K₂Au₃ [#71], under biaxial strain of +2.4% in the (001) plane
functional: DFT-r2SCAN
remark: doubtful
longest distance from K to its first shell of neighbours: 3.935 Å

rock-salt InAs [Fm-3m]
functional: DFT-r2SCAN
density of states within about 0.2 eV of the Fermi level: 0.539 states/eV per atom
mean Fermi velocity: 7.871 10⁵ m/s
shear modulus (Hill average): 32.39 GPa
Young's modulus (Hill average): 84.50 GPa
elastic constant C11: 145.2 GPa
elastic constant C12: 35.49 GPa
experiment: InAs (F-43m): shear modulus 28 GPa, Young's modulus 74 GPa

SrSnN₂ [#129]
functional: optB88-vdW
volume: 17 Å³ per atom

HfSnS₄, ultrathin sheet
functional: DFT-PBE
ionization potential: 6.6 eV